{"formula": "AgTiF6", "sg": "P-1", "xc": "r2SCAN meta-GGA", "ΔHf [eV/atom]": -2.77}
{"formula": "RbCaPt4", "sg": "Cmmm", "xc": "r2SCAN meta-GGA", "ΔHf [eV/atom]": -0.51}
{"formula": "potassium tetrafluoroindate (KInF4)", "sg": "Cmc2_1", "xc": "r2SCAN meta-GGA", "ΔHf [eV/atom]": -2.92}
{"formula": "PbIn2Se4", "sg": "Cccm", "xc": "r²SCAN+rVV10", "ΔHf [eV/atom]": -0.66}